Relaxed structures from a DFT study of these cases:
- a 2-atom Mg cluster on bare TiN(100)
- a single Mg adatom on bare TiN(100)
- a 3-atom Mg cluster on bare TiN(100)
- a 4-atom Mg cluster on bare TiN(100)
- a 5-atom Mg cluster on bare TiN(100)
- a 6-atom Mg cluster on bare TiN(100)

They can include metastable forms and reference structures, such as a clean host or a free molecule. Learned potentials proposed many of the starting structures, and made any amorphous part.

A slab (Mg5N52Ti52), relaxed in PBEsol with the first 52 atoms held:
109
Lattice="10.77 0 0 0 10.77 0 0 0 24.9" pbc="T T F"
N 0 0 2
Ti 2.071 0.414 2
N 4.142 0.828 2
Ti 6.214 1.243 2
N 8.285 1.657 2
Ti 10.356 2.071 2
N 1.657 2.485 2
Ti 3.728 2.9 2
N 5.799 3.314 2
Ti 7.87 3.728 2
N 9.942 4.142 2
Ti 1.243 4.556 2
N 3.314 4.971 2
Ti 5.385 5.385 2
N 7.456 5.799 2
Ti 9.527 6.214 2
N 0.828 6.628 2
Ti 2.9 7.042 2
N 4.971 7.456 2
Ti 7.042 7.87 2
N 9.113 8.285 2
Ti 0.414 8.699 2
N 2.485 9.113 2
Ti 4.556 9.527 2
N 6.628 9.942 2
Ti 8.699 10.356 2
Ti 0 0 4.112
N 2.071 0.414 4.112
Ti 4.142 0.828 4.112
N 6.214 1.243 4.112
Ti 8.285 1.657 4.112
N 10.356 2.071 4.112
Ti 1.657 2.485 4.112
N 3.728 2.9 4.112
Ti 5.799 3.314 4.112
N 7.87 3.728 4.112
Ti 9.942 4.142 4.112
N 1.243 4.556 4.112
Ti 3.314 4.971 4.112
N 5.385 5.385 4.112
Ti 7.456 5.799 4.112
N 9.527 6.214 4.112
Ti 0.828 6.628 4.112
N 2.9 7.042 4.112
Ti 4.971 7.456 4.112
N 7.042 7.87 4.112
Ti 9.113 8.285 4.112
N 0.414 8.699 4.112
Ti 2.485 9.113 4.112
N 4.556 9.527 4.112
Ti 6.628 9.942 4.112
N 8.699 10.356 4.112
N 4.144 0.827 6.232
Ti 6.218 1.246 6.188
N 8.284 1.659 6.234
N 1.657 2.486 6.226
Ti 3.723 2.895 6.194
N 5.798 3.315 6.236
N 9.941 4.141 6.216
N 3.317 4.973 6.231
Ti 5.398 5.388 6.192
N 7.459 5.8 6.236
N 0.828 6.627 6.236
Ti 2.893 7.045 6.193
N 4.97 7.459 6.215
Ti 7.047 7.861 6.198
N 9.113 8.284 6.233
Ti 0.417 8.693 6.201
N 2.485 9.113 6.237
Ti 4.548 9.531 6.195
N 6.626 9.939 6.214
Ti 8.703 10.362 6.191
N 10.769 10.767 6.228
Ti 2.064 0.415 6.254
Ti 10.356 2.07 6.252
Ti 7.876 3.734 6.255
Ti 1.236 4.558 6.253
Ti 9.526 6.207 6.256
Ti 4.183 0.823 8.226
Ti 1.697 2.494 8.238
Ti 5.76 3.306 8.223
Ti 9.943 4.129 8.219
Ti 3.355 4.992 8.216
Ti 4.968 7.468 8.197
Ti 9.1 8.315 8.222
Ti 2.5 9.093 8.238
Ti 6.619 9.926 8.194
Ti 10.746 10.725 8.239
N 6.201 1.227 8.348
Ti 8.243 1.61 8.25
N 10.353 2.061 8.337
N 3.749 2.905 8.341
N 7.867 3.724 8.346
N 5.374 5.396 8.35
Ti 7.415 5.831 8.265
N 9.525 6.215 8.343
Ti 0.854 6.668 8.261
N 2.914 7.057 8.349
N 7.024 7.881 8.342
N 0.413 8.698 8.343
N 4.571 9.52 8.335
N 2.074 0.425 8.359
N 1.253 4.558 8.354
N 8.686 10.341 8.351
Mg 2.005 0.412 10.493
Mg 10.284 1.988 10.495
Mg 7.898 3.753 10.486
Mg 1.191 4.535 10.491
Mg 9.523 6.247 10.492

A slab (Mg5N52Ti52), relaxed in RPBE with the first 52 atoms held:
109
Lattice="10.77 0 0 0 10.77 0 0 0 24.9" pbc="T T F"
N 0 0 2
Ti 2.071 0.414 2
N 4.142 0.828 2
Ti 6.214 1.243 2
N 8.285 1.657 2
Ti 10.356 2.071 2
N 1.657 2.485 2
Ti 3.728 2.9 2
N 5.799 3.314 2
Ti 7.87 3.728 2
N 9.942 4.142 2
Ti 1.243 4.556 2
N 3.314 4.971 2
Ti 5.385 5.385 2
N 7.456 5.799 2
Ti 9.527 6.214 2
N 0.828 6.628 2
Ti 2.9 7.042 2
N 4.971 7.456 2
Ti 7.042 7.87 2
N 9.113 8.285 2
Ti 0.414 8.699 2
N 2.485 9.113 2
Ti 4.556 9.527 2
N 6.628 9.942 2
Ti 8.699 10.356 2
Ti 0 0 4.112
N 2.071 0.414 4.112
Ti 4.142 0.828 4.112
N 6.214 1.243 4.112
Ti 8.285 1.657 4.112
N 10.356 2.071 4.112
Ti 1.657 2.485 4.112
N 3.728 2.9 4.112
Ti 5.799 3.314 4.112
N 7.87 3.728 4.112
Ti 9.942 4.142 4.112
N 1.243 4.556 4.112
Ti 3.314 4.971 4.112
N 5.385 5.385 4.112
Ti 7.456 5.799 4.112
N 9.527 6.214 4.112
Ti 0.828 6.628 4.112
N 2.9 7.042 4.112
Ti 4.971 7.456 4.112
N 7.042 7.87 4.112
Ti 9.113 8.285 4.112
N 0.414 8.699 4.112
Ti 2.485 9.113 4.112
N 4.556 9.527 4.112
Ti 6.628 9.942 4.112
N 8.699 10.356 4.112
Ti 2.069 0.424 6.256
N 4.142 0.83 6.298
Ti 6.211 1.249 6.264
N 8.286 1.657 6.269
Ti 10.363 2.074 6.264
N 1.658 2.488 6.304
Ti 3.726 2.913 6.335
N 5.797 3.314 6.304
Ti 7.861 3.726 6.256
N 9.943 4.143 6.298
Ti 1.256 4.558 6.335
N 3.314 4.971 6.288
Ti 5.371 5.383 6.335
N 7.455 5.799 6.298
Ti 9.537 6.215 6.256
N 0.831 6.627 6.304
Ti 2.901 7.028 6.335
N 4.97 7.454 6.304
Ti 7.035 7.868 6.264
N 9.111 8.285 6.269
Ti 0.417 8.692 6.264
N 2.486 9.112 6.298
Ti 4.558 9.518 6.256
N 6.628 9.943 6.269
Ti 8.699 10.356 6.26
N 0 10.768 6.269
Ti 4.154 0.793 8.325
Ti 8.294 1.647 8.295
Ti 9.906 4.131 8.325
Ti 7.492 5.811 8.325
Ti 9.104 8.294 8.295
Ti 2.474 9.149 8.325
Ti 6.637 9.951 8.295
Ti 10.76 10.761 8.295
Ti 1.626 2.442 8.379
Ti 5.842 3.283 8.379
Ti 3.314 4.971 8.367
Ti 0.785 6.658 8.379
Ti 5.002 7.499 8.379
N 2.061 0.401 8.472
N 6.229 1.229 8.463
N 10.342 2.055 8.463
N 3.732 2.883 8.478
N 7.884 3.718 8.472
N 1.226 4.553 8.478
N 5.402 5.389 8.477
N 9.514 6.223 8.472
N 2.896 7.059 8.478
N 7.055 7.886 8.463
N 0.398 8.712 8.463
N 4.566 9.541 8.472
N 8.699 10.356 8.466
Mg 3.723 2.922 10.698
Mg 1.265 4.559 10.698
Mg 5.36 5.38 10.697
Mg 2.902 7.018 10.697
Mg 3.313 4.969 13.08

A slab (Mg5N52Ti52), relaxed in PBEsol with the first 52 atoms held:
109
Lattice="10.77 0 0 0 10.77 0 0 0 24.9" pbc="T T F"
N 0 0 2
Ti 2.071 0.414 2
N 4.142 0.828 2
Ti 6.214 1.243 2
N 8.285 1.657 2
Ti 10.356 2.071 2
N 1.657 2.485 2
Ti 3.728 2.9 2
N 5.799 3.314 2
Ti 7.87 3.728 2
N 9.942 4.142 2
Ti 1.243 4.556 2
N 3.314 4.971 2
Ti 5.385 5.385 2
N 7.456 5.799 2
Ti 9.527 6.214 2
N 0.828 6.628 2
Ti 2.9 7.042 2
N 4.971 7.456 2
Ti 7.042 7.87 2
N 9.113 8.285 2
Ti 0.414 8.699 2
N 2.485 9.113 2
Ti 4.556 9.527 2
N 6.628 9.942 2
Ti 8.699 10.356 2
Ti 0 0 4.112
N 2.071 0.414 4.112
Ti 4.142 0.828 4.112
N 6.214 1.243 4.112
Ti 8.285 1.657 4.112
N 10.356 2.071 4.112
Ti 1.657 2.485 4.112
N 3.728 2.9 4.112
Ti 5.799 3.314 4.112
N 7.87 3.728 4.112
Ti 9.942 4.142 4.112
N 1.243 4.556 4.112
Ti 3.314 4.971 4.112
N 5.385 5.385 4.112
Ti 7.456 5.799 4.112
N 9.527 6.214 4.112
Ti 0.828 6.628 4.112
N 2.9 7.042 4.112
Ti 4.971 7.456 4.112
N 7.042 7.87 4.112
Ti 9.113 8.285 4.112
N 0.414 8.699 4.112
Ti 2.485 9.113 4.112
N 4.556 9.527 4.112
Ti 6.628 9.942 4.112
N 8.699 10.356 4.112
Ti 2.07 0.424 6.192
N 4.142 0.828 6.234
Ti 6.21 1.25 6.199
N 8.286 1.657 6.214
Ti 10.363 2.075 6.199
N 1.656 2.487 6.237
N 5.798 3.313 6.237
Ti 7.86 3.727 6.192
N 9.941 4.143 6.234
N 3.314 4.971 6.221
N 7.457 5.799 6.234
Ti 9.537 6.215 6.192
N 0.83 6.629 6.237
N 4.971 7.455 6.237
Ti 7.035 7.867 6.199
N 9.112 8.285 6.214
Ti 0.418 8.692 6.199
N 2.486 9.114 6.234
Ti 4.558 9.517 6.192
N 6.628 9.943 6.214
Ti 8.699 10.356 6.196
N 0 10.769 6.214
Ti 3.725 2.914 6.258
Ti 1.257 4.559 6.258
Ti 5.371 5.382 6.258
Ti 2.902 7.028 6.258
Ti 4.155 0.791 8.216
Ti 8.294 1.647 8.194
Ti 9.904 4.13 8.216
Ti 3.314 4.971 8.246
Ti 7.493 5.812 8.216
Ti 9.104 8.294 8.194
Ti 2.473 9.15 8.216
Ti 6.638 9.951 8.194
Ti 10.76 10.761 8.194
N 6.23 1.229 8.346
N 10.342 2.055 8.346
Ti 1.625 2.44 8.256
Ti 5.844 3.282 8.256
Ti 0.783 6.659 8.256
Ti 5.002 7.501 8.256
N 7.056 7.887 8.346
N 0.398 8.713 8.346
N 8.699 10.356 8.347
N 2.061 0.401 8.352
N 3.731 2.882 8.355
N 7.884 3.718 8.352
N 1.224 4.553 8.355
N 5.403 5.388 8.355
N 9.514 6.224 8.352
N 2.896 7.06 8.355
N 4.566 9.541 8.352
Mg 3.722 2.931 10.504
Mg 1.274 4.562 10.504
Mg 5.353 5.379 10.504
Mg 2.906 7.01 10.504
Mg 3.314 4.97 12.788

A slab (Mg6N52Ti52, net moment 1 μB), relaxed in r2SCAN+rVV10 with the first 52 atoms held:
110
Lattice="10.77 0 0 0 10.77 0 0 0 24.9" pbc="T T F"
N 0 0 2
Ti 2.071 0.414 2
N 4.142 0.828 2
Ti 6.214 1.243 2
N 8.285 1.657 2
Ti 10.356 2.071 2
N 1.657 2.485 2
Ti 3.728 2.9 2
N 5.799 3.314 2
Ti 7.87 3.728 2
N 9.942 4.142 2
Ti 1.243 4.556 2
N 3.314 4.971 2
Ti 5.385 5.385 2
N 7.456 5.799 2
Ti 9.527 6.214 2
N 0.828 6.628 2
Ti 2.9 7.042 2
N 4.971 7.456 2
Ti 7.042 7.87 2
N 9.113 8.285 2
Ti 0.414 8.699 2
N 2.485 9.113 2
Ti 4.556 9.527 2
N 6.628 9.942 2
Ti 8.699 10.356 2
Ti 0 0 4.112
N 2.071 0.414 4.112
Ti 4.142 0.828 4.112
N 6.214 1.243 4.112
Ti 8.285 1.657 4.112
N 10.356 2.071 4.112
Ti 1.657 2.485 4.112
N 3.728 2.9 4.112
Ti 5.799 3.314 4.112
N 7.87 3.728 4.112
Ti 9.942 4.142 4.112
N 1.243 4.556 4.112
Ti 3.314 4.971 4.112
N 5.385 5.385 4.112
Ti 7.456 5.799 4.112
N 9.527 6.214 4.112
Ti 0.828 6.628 4.112
N 2.9 7.042 4.112
Ti 4.971 7.456 4.112
N 7.042 7.87 4.112
Ti 9.113 8.285 4.112
N 0.414 8.699 4.112
Ti 2.485 9.113 4.112
N 4.556 9.527 4.112
Ti 6.628 9.942 4.112
N 8.699 10.356 4.112
N 4.143 0.827 6.247
N 8.283 1.655 6.248
Ti 10.35 2.067 6.209
Ti 3.735 2.892 6.207
N 5.8 3.314 6.246
Ti 1.239 4.571 6.204
Ti 5.386 5.389 6.212
Ti 9.533 6.213 6.211
Ti 7.034 7.873 6.202
N 2.487 9.114 6.236
Ti 8.703 10.359 6.216
Ti 2.073 0.405 6.273
Ti 6.213 1.24 6.275
N 1.655 2.487 6.251
Ti 7.866 3.722 6.277
N 9.94 4.141 6.252
N 3.312 4.971 6.25
N 7.459 5.798 6.252
N 0.83 6.632 6.258
Ti 2.895 7.051 6.274
N 4.968 7.455 6.256
N 9.115 8.285 6.255
Ti 0.423 8.696 6.275
Ti 4.557 9.526 6.268
N 6.627 9.942 6.255
N 0.004 10.769 6.255
Ti 10.741 0.021 8.305
Ti 4.132 0.866 8.288
Ti 8.313 1.632 8.273
Ti 1.639 2.522 8.253
Ti 5.763 3.35 8.272
Ti 9.963 4.144 8.266
Ti 3.312 4.94 8.254
Ti 7.468 5.825 8.267
N 9.527 6.209 8.344
Ti 0.797 6.595 8.318
Ti 5.012 7.412 8.3
Ti 9.091 8.274 8.262
Ti 2.502 9.113 8.264
Ti 6.671 9.914 8.292
N 2.073 0.425 8.387
N 6.204 1.246 8.384
N 10.352 2.074 8.362
N 3.72 2.923 8.357
N 7.869 3.724 8.39
N 1.231 4.545 8.375
N 5.385 5.38 8.36
N 2.903 7.038 8.373
N 7.059 7.857 8.38
N 0.415 8.699 8.373
N 4.568 9.527 8.357
N 8.701 10.356 8.364
Mg 2.097 0.355 10.531
Mg 6.184 1.214 10.541
Mg 7.807 3.689 10.526
Mg 2.882 7.069 10.525
Mg 0.387 8.688 10.534
Mg 4.662 9.456 10.526

A slab (Mg6N52Ti52, net moment 0.7 μB), relaxed in r2SCAN+rVV10 with the first 52 atoms held:
110
Lattice="10.77 0 0 0 10.77 0 0 0 24.9" pbc="T T F"
N 0 0 2
Ti 2.071 0.414 2
N 4.142 0.828 2
Ti 6.214 1.243 2
N 8.285 1.657 2
Ti 10.356 2.071 2
N 1.657 2.485 2
Ti 3.728 2.9 2
N 5.799 3.314 2
Ti 7.87 3.728 2
N 9.942 4.142 2
Ti 1.243 4.556 2
N 3.314 4.971 2
Ti 5.385 5.385 2
N 7.456 5.799 2
Ti 9.527 6.214 2
N 0.828 6.628 2
Ti 2.9 7.042 2
N 4.971 7.456 2
Ti 7.042 7.87 2
N 9.113 8.285 2
Ti 0.414 8.699 2
N 2.485 9.113 2
Ti 4.556 9.527 2
N 6.628 9.942 2
Ti 8.699 10.356 2
Ti 0 0 4.112
N 2.071 0.414 4.112
Ti 4.142 0.828 4.112
N 6.214 1.243 4.112
Ti 8.285 1.657 4.112
N 10.356 2.071 4.112
Ti 1.657 2.485 4.112
N 3.728 2.9 4.112
Ti 5.799 3.314 4.112
N 7.87 3.728 4.112
Ti 9.942 4.142 4.112
N 1.243 4.556 4.112
Ti 3.314 4.971 4.112
N 5.385 5.385 4.112
Ti 7.456 5.799 4.112
N 9.527 6.214 4.112
Ti 0.828 6.628 4.112
N 2.9 7.042 4.112
Ti 4.971 7.456 4.112
N 7.042 7.87 4.112
Ti 9.113 8.285 4.112
N 0.414 8.699 4.112
Ti 2.485 9.113 4.112
N 4.556 9.527 4.112
Ti 6.628 9.942 4.112
N 8.699 10.356 4.112
Ti 6.213 1.234 6.212
Ti 10.361 2.064 6.21
Ti 3.725 2.89 6.212
N 5.798 3.313 6.233
Ti 7.869 3.742 6.21
Ti 1.239 4.562 6.204
N 3.316 4.971 6.233
Ti 5.396 5.391 6.217
Ti 2.89 7.049 6.21
N 9.114 8.284 6.246
Ti 4.562 9.531 6.219
N 0 -0.001 6.251
Ti 2.068 0.404 6.282
N 4.141 0.828 6.259
N 8.284 1.658 6.253
N 1.658 2.485 6.254
N 9.941 4.144 6.255
N 7.457 5.803 6.259
Ti 9.521 6.226 6.28
N 0.825 6.627 6.259
N 4.972 7.457 6.252
Ti 7.055 7.871 6.28
Ti 0.41 8.697 6.276
N 2.486 9.113 6.251
N 6.631 9.941 6.261
Ti 8.701 10.341 6.28
Ti 5.788 3.311 8.23
Ti 3.331 4.963 8.227
Ti 10.763 0.035 8.29
Ti 4.163 0.844 8.283
Ti 8.266 1.699 8.251
Ti 1.666 2.528 8.267
Ti 9.951 4.104 8.257
Ti 7.427 5.76 8.311
Ti 0.874 6.589 8.298
Ti 4.939 7.444 8.253
Ti 9.124 8.284 8.305
Ti 2.526 9.091 8.292
Ti 6.592 9.965 8.31
N 2.062 0.419 8.387
N 6.199 1.258 8.377
N 10.351 2.092 8.362
N 3.738 2.917 8.354
N 7.862 3.717 8.377
N 1.26 4.544 8.372
N 5.374 5.368 8.369
N 9.534 6.197 8.383
N 2.915 7.03 8.378
N 7.027 7.864 8.376
N 0.428 8.693 8.365
N 4.559 9.527 8.363
N 8.697 10.377 8.396
Mg 2.094 0.365 10.531
Mg 9.511 6.246 10.545
Mg 7.034 7.875 10.547
Mg 0.49 8.651 10.56
Mg 8.741 10.309 10.559
Mg 9.09 8.266 12.808

A slab (Mg6N52Ti52), relaxed in RPBE with the first 52 atoms held:
110
Lattice="10.77 0 0 0 10.77 0 0 0 24.9" pbc="T T F"
N 0 0 2
Ti 2.071 0.414 2
N 4.142 0.828 2
Ti 6.214 1.243 2
N 8.285 1.657 2
Ti 10.356 2.071 2
N 1.657 2.485 2
Ti 3.728 2.9 2
N 5.799 3.314 2
Ti 7.87 3.728 2
N 9.942 4.142 2
Ti 1.243 4.556 2
N 3.314 4.971 2
Ti 5.385 5.385 2
N 7.456 5.799 2
Ti 9.527 6.214 2
N 0.828 6.628 2
Ti 2.9 7.042 2
N 4.971 7.456 2
Ti 7.042 7.87 2
N 9.113 8.285 2
Ti 0.414 8.699 2
N 2.485 9.113 2
Ti 4.556 9.527 2
N 6.628 9.942 2
Ti 8.699 10.356 2
Ti 0 0 4.112
N 2.071 0.414 4.112
Ti 4.142 0.828 4.112
N 6.214 1.243 4.112
Ti 8.285 1.657 4.112
N 10.356 2.071 4.112
Ti 1.657 2.485 4.112
N 3.728 2.9 4.112
Ti 5.799 3.314 4.112
N 7.87 3.728 4.112
Ti 9.942 4.142 4.112
N 1.243 4.556 4.112
Ti 3.314 4.971 4.112
N 5.385 5.385 4.112
Ti 7.456 5.799 4.112
N 9.527 6.214 4.112
Ti 0.828 6.628 4.112
N 2.9 7.042 4.112
Ti 4.971 7.456 4.112
N 7.042 7.87 4.112
Ti 9.113 8.285 4.112
N 0.414 8.699 4.112
Ti 2.485 9.113 4.112
N 4.556 9.527 4.112
Ti 6.628 9.942 4.112
N 8.699 10.356 4.112
Ti 1.238 4.57 6.249
Ti 7.035 7.872 6.247
Ti 2.074 0.405 6.324
N 4.144 0.827 6.29
Ti 6.214 1.24 6.327
N 8.284 1.655 6.288
Ti 10.35 2.067 6.256
N 1.655 2.487 6.29
Ti 3.735 2.892 6.253
N 5.799 3.314 6.285
Ti 7.866 3.722 6.326
N 9.94 4.142 6.293
N 3.312 4.971 6.289
Ti 5.386 5.389 6.258
N 7.459 5.799 6.294
Ti 9.532 6.213 6.258
N 0.829 6.632 6.298
Ti 2.895 7.052 6.324
N 4.968 7.456 6.297
N 9.115 8.285 6.296
Ti 0.424 8.696 6.327
N 2.488 9.114 6.279
Ti 4.557 9.527 6.322
N 6.628 9.942 6.296
Ti 8.703 10.358 6.264
N 0.003 10.769 6.296
Ti 8.313 1.633 8.341
Ti 1.639 2.522 8.316
Ti 5.764 3.347 8.337
Ti 9.963 4.145 8.332
Ti 3.312 4.941 8.317
Ti 7.466 5.824 8.335
Ti 9.091 8.275 8.331
Ti 2.503 9.114 8.333
Ti 10.743 0.02 8.373
Ti 4.133 0.865 8.36
N 9.525 6.209 8.442
Ti 0.798 6.598 8.387
Ti 5.01 7.414 8.369
Ti 6.67 9.914 8.362
N 2.071 0.427 8.48
N 6.206 1.246 8.476
N 10.353 2.076 8.462
N 3.719 2.921 8.452
N 7.869 3.723 8.482
N 1.233 4.547 8.47
N 5.384 5.378 8.459
N 2.903 7.037 8.465
N 7.058 7.858 8.475
N 0.416 8.698 8.466
N 4.568 9.528 8.452
N 8.703 10.356 8.461
Mg 2.106 0.335 10.677
Mg 6.182 1.205 10.688
Mg 7.801 3.699 10.674
Mg 2.869 7.069 10.672
Mg 0.353 8.679 10.684
Mg 4.686 9.433 10.676

A slab (Mg6N52Ti52), relaxed in PBEsol with the first 52 atoms held:
110
Lattice="10.77 0 0 0 10.77 0 0 0 24.9" pbc="T T F"
N 0 0 2
Ti 2.071 0.414 2
N 4.142 0.828 2
Ti 6.214 1.243 2
N 8.285 1.657 2
Ti 10.356 2.071 2
N 1.657 2.485 2
Ti 3.728 2.9 2
N 5.799 3.314 2
Ti 7.87 3.728 2
N 9.942 4.142 2
Ti 1.243 4.556 2
N 3.314 4.971 2
Ti 5.385 5.385 2
N 7.456 5.799 2
Ti 9.527 6.214 2
N 0.828 6.628 2
Ti 2.9 7.042 2
N 4.971 7.456 2
Ti 7.042 7.87 2
N 9.113 8.285 2
Ti 0.414 8.699 2
N 2.485 9.113 2
Ti 4.556 9.527 2
N 6.628 9.942 2
Ti 8.699 10.356 2
Ti 0 0 4.112
N 2.071 0.414 4.112
Ti 4.142 0.828 4.112
N 6.214 1.243 4.112
Ti 8.285 1.657 4.112
N 10.356 2.071 4.112
Ti 1.657 2.485 4.112
N 3.728 2.9 4.112
Ti 5.799 3.314 4.112
N 7.87 3.728 4.112
Ti 9.942 4.142 4.112
N 1.243 4.556 4.112
Ti 3.314 4.971 4.112
N 5.385 5.385 4.112
Ti 7.456 5.799 4.112
N 9.527 6.214 4.112
Ti 0.828 6.628 4.112
N 2.9 7.042 4.112
Ti 4.971 7.456 4.112
N 7.042 7.87 4.112
Ti 9.113 8.285 4.112
N 0.414 8.699 4.112
Ti 2.485 9.113 4.112
N 4.556 9.527 4.112
Ti 6.628 9.942 4.112
N 8.699 10.356 4.112
N 0.003 -0.001 6.232
Ti 2.074 0.405 6.25
N 4.143 0.828 6.226
N 8.284 1.654 6.226
Ti 10.35 2.067 6.193
N 1.655 2.487 6.23
Ti 3.735 2.892 6.19
N 5.799 3.315 6.223
N 9.941 4.142 6.231
Ti 1.239 4.571 6.186
N 3.313 4.97 6.229
Ti 5.386 5.389 6.195
N 7.458 5.799 6.232
Ti 9.532 6.213 6.195
N 0.828 6.631 6.234
N 4.968 7.455 6.233
Ti 7.034 7.872 6.184
N 9.114 8.284 6.234
N 2.488 9.113 6.215
Ti 4.557 9.526 6.248
N 6.629 9.942 6.232
Ti 8.703 10.358 6.199
Ti 6.214 1.24 6.252
Ti 7.866 3.722 6.252
Ti 2.894 7.051 6.25
Ti 0.423 8.696 6.252
Ti 4.133 0.866 8.243
Ti 8.314 1.632 8.231
Ti 1.638 2.522 8.212
Ti 5.762 3.349 8.228
Ti 9.963 4.144 8.224
Ti 3.313 4.94 8.213
Ti 7.467 5.825 8.226
Ti 9.09 8.274 8.223
Ti 2.502 9.114 8.221
Ti 6.671 9.914 8.246
Ti 10.741 0.021 8.257
N 10.352 2.075 8.346
N 3.719 2.922 8.339
N 5.384 5.379 8.344
N 9.525 6.209 8.331
Ti 0.797 6.596 8.268
N 2.902 7.038 8.343
Ti 5.012 7.413 8.254
N 0.416 8.699 8.344
N 4.568 9.528 8.332
N 8.702 10.355 8.346
N 2.072 0.425 8.355
N 6.205 1.246 8.354
N 7.869 3.722 8.356
N 1.232 4.546 8.351
N 7.058 7.857 8.356
Mg 2.101 0.339 10.494
Mg 6.18 1.208 10.504
Mg 7.797 3.684 10.488
Mg 2.876 7.078 10.489
Mg 0.376 8.685 10.499
Mg 4.668 9.449 10.493

A slab (Mg6N52Ti52), relaxed in RPBE with the first 52 atoms held:
110
Lattice="10.77 0 0 0 10.77 0 0 0 24.9" pbc="T T F"
N 0 0 2
Ti 2.071 0.414 2
N 4.142 0.828 2
Ti 6.214 1.243 2
N 8.285 1.657 2
Ti 10.356 2.071 2
N 1.657 2.485 2
Ti 3.728 2.9 2
N 5.799 3.314 2
Ti 7.87 3.728 2
N 9.942 4.142 2
Ti 1.243 4.556 2
N 3.314 4.971 2
Ti 5.385 5.385 2
N 7.456 5.799 2
Ti 9.527 6.214 2
N 0.828 6.628 2
Ti 2.9 7.042 2
N 4.971 7.456 2
Ti 7.042 7.87 2
N 9.113 8.285 2
Ti 0.414 8.699 2
N 2.485 9.113 2
Ti 4.556 9.527 2
N 6.628 9.942 2
Ti 8.699 10.356 2
Ti 0 0 4.112
N 2.071 0.414 4.112
Ti 4.142 0.828 4.112
N 6.214 1.243 4.112
Ti 8.285 1.657 4.112
N 10.356 2.071 4.112
Ti 1.657 2.485 4.112
N 3.728 2.9 4.112
Ti 5.799 3.314 4.112
N 7.87 3.728 4.112
Ti 9.942 4.142 4.112
N 1.243 4.556 4.112
Ti 3.314 4.971 4.112
N 5.385 5.385 4.112
Ti 7.456 5.799 4.112
N 9.527 6.214 4.112
Ti 0.828 6.628 4.112
N 2.9 7.042 4.112
Ti 4.971 7.456 4.112
N 7.042 7.87 4.112
Ti 9.113 8.285 4.112
N 0.414 8.699 4.112
Ti 2.485 9.113 4.112
N 4.556 9.527 4.112
Ti 6.628 9.942 4.112
N 8.699 10.356 4.112
Ti 1.24 4.561 6.249
N -0.001 -0.001 6.293
Ti 2.069 0.406 6.325
N 4.141 0.828 6.298
Ti 6.212 1.235 6.258
N 8.284 1.657 6.292
Ti 10.36 2.065 6.257
N 1.658 2.485 6.294
Ti 3.726 2.892 6.258
N 5.798 3.313 6.27
Ti 7.867 3.741 6.255
N 9.941 4.144 6.297
N 3.316 4.971 6.27
Ti 5.394 5.389 6.264
N 7.457 5.803 6.299
Ti 9.521 6.226 6.329
N 0.826 6.628 6.3
Ti 2.891 7.048 6.256
N 4.972 7.457 6.293
Ti 7.054 7.87 6.329
N 9.114 8.285 6.288
Ti 0.409 8.698 6.327
N 2.485 9.113 6.292
Ti 4.562 9.531 6.266
N 6.63 9.94 6.302
Ti 8.7 10.342 6.329
Ti 4.162 0.842 8.348
Ti 8.267 1.695 8.319
Ti 1.664 2.523 8.335
Ti 5.79 3.312 8.297
Ti 9.949 4.107 8.326
Ti 3.328 4.964 8.294
Ti 4.941 7.445 8.323
Ti 10.764 0.033 8.359
N 3.736 2.914 8.446
Ti 7.429 5.765 8.381
Ti 0.869 6.592 8.368
Ti 9.123 8.284 8.374
Ti 2.522 9.092 8.359
Ti 6.595 9.963 8.38
N 2.064 0.419 8.477
N 6.201 1.257 8.47
N 10.352 2.092 8.457
N 7.862 3.718 8.469
N 1.258 4.544 8.465
N 5.373 5.368 8.459
N 9.534 6.199 8.472
N 2.914 7.029 8.469
N 7.029 7.864 8.466
N 0.427 8.696 8.457
N 4.558 9.527 8.457
N 8.696 10.376 8.487
Mg 2.108 0.369 10.693
Mg 9.499 6.247 10.699
Mg 6.992 7.873 10.71
Mg 0.519 8.628 10.72
Mg 8.75 10.304 10.711
Mg 9.056 8.26 13.061
